Simulation summary

When Al1 In4 N2 Sb3 in No. 160 is calculated with DFT (PBEsol), the volume is 24.8 Å³/atom.
When barium strontium indium nitride (BaSrIn2N2) in No. 74 is calculated with r2SCAN meta-GGA, the volume is 22.4 Å³/atom.